crystal; symmetry; system; functional; remark; result; experimental value
TiRb3F6; I4/mmm; -; r²SCAN+U; the magnetic order is undecided; "largest local moment 0.71 Bohr magnetons; magnetic polarization J 0.06 T; ferromagnetic stabilization energy relative to the lowest competing magnetic order 0.0 meV per magnetic atom"; -
FeCoBa2O6; I4/mmm; -; r²SCAN+U; -; "crystallographic density D_x 6.33 g/cm3; D(E_F) 0.206 per eV per atom"; -
Fe3Mn3Si2; Im-3m; -; GGA-PBE; -; heat of formation -0.24 eV atom⁻¹; -
Li2ZnSiSe4; Pc; -; r²SCAN; -; "electron effective mass in the lightest direction 0.52 m_0; largest principal value of the conduction-band effective mass tensor 1.28 m_0; m*_DOS,e 2.40 m_0; energy separation to the next conduction band at the CBM 0.57 eV; minimum energy separation to the next conduction band for states near the CBM 0.00 eV; magnitude of the exchange splitting of the conduction band edge 0.00 eV"; -
Sn5Cs4; I4; -; HSE; -; calculated E_g (direct) 1.03 eV; -
KI; Cmcm; -; GGA-PBE; -; calculated E_g (direct) 3.55 eV; KI (rocksalt, Fm-3m): band gap = 6.0 eV
CuMg2Mn3O8; Cm; -; r²SCAN; -; atomic volume 10.3 A^3/atom; -
CaNaAs; P-62m; start: HSE06; G₀W₀@HSE06; -; "minimum direct G0W0 band gap (HSE06 starting point) 2.09 eV; G0W0 offset of the lowest direct gap above the band gap (HSE06 starting point) 0.00 eV"; -